MS2 gives CuAu-type copper indium ditelluride a ΔEf of -0.24 eV/atom. Experimentally, CuInTe2 (I-42d) has a formation enthalpy of -107.1 kJ/mol.
PET-MAD-S 1.6 (machine-learned potential) gives MgGa2GeN4 [I-4, No. 82] a ΔEf of -0.69 eV/atom.